DFT results

A nitrogen-on-silicon antisite defect in Ba5Si2N6 (space group P2_12_12_1) (site 4a at 0.19 0.38 0.15) was studied in r2SCAN with HSE06 band edges, where its classical barrier to nonradiative capture (electron capture at charge 0) equals 0.32 eV.
A niobium atom occupying a titanium lattice site in Ca2ZrTiSi2O10 (space group P-1) was studied in r2SCAN with HSE06 band edges (remark: further charges may be stable), where its classical barrier to nonradiative capture (hole capture at charge 0) equals 2.43 eV.
A vanadium atom occupying a strontium lattice site in BaSr3O4 (space group Cmmm) (site 2b at 0.5 0 0) was studied in r2SCAN with HSE06 band edges, where its classical barrier to nonradiative capture (electron capture at charge +3) equals 0.12 eV and its emission peak if radiative (electron capture at charge +3) equals 0.80 eV.
The zinc self-interstitial in ZnAsF5 (space group C2/c) was studied in r2SCAN with HSE06 band edges (remark: further charges may be stable; From another starting structure this defect rearranged the whole cell, so a lower form exists, its energies are upper limits, and its levels may be wrong), where its classical barrier to nonradiative capture (hole capture at charge 0) equals 0.23 eV.